Calculated properties

We ran r²SCAN on O4 Ra1 Sn1 Sr1 (space group No. 12) and found that its volume is 16.2 Å³ per atom.
We ran r²SCAN on Bi1 Mg1 Pt2 (space group No. 225) and found that its volume is 18.6 Å³ per atom.
We ran r2SCAN0 on Ca1 F6 Sc1 Tl1 (space group No. 216) and found that its volume is 17.2 Å³ per atom.
When B2 Cs2 O6 Zr1 (space group No. 166) is calculated with r2SCAN+rVV10, the volume is 15.3 Å³ per atom.